Simulation summary

PBEsol predicts that monoclinic ordered GaAs0.5Sb0.5 (100) (P21) (7.6 Å thin film) has a D(E) averaged from about 0.2 eV below to about 0.2 eV above EF of 0.277 states/eV per atom.

PBEsol predicts that orthorhombic scandium iron carbide Sc3FeC4 (010) (Immm) (4.3 Å thin film) has a D(E) averaged from about 0.2 eV below to about 0.2 eV above EF of 0.538 states/eV per atom and a highest spin moment of any atom of 0.000 μB.

HSE06 predicts that the (10-11) surface of FeNi6 (R-3) (12.3 Å film) has a D(E) averaged from about 0.2 eV below to about 0.2 eV above EF of 0.169 states/eV per atom, a near-EF spin polarization of 22.13 % and a highest spin moment of any atom of 3.411 μB.

WC gives orthorhombic BaBi5 intermetallic (Immm) a D(E) averaged from about 0.2 eV below to about 0.2 eV above EF of 0.622 states/eV per atom.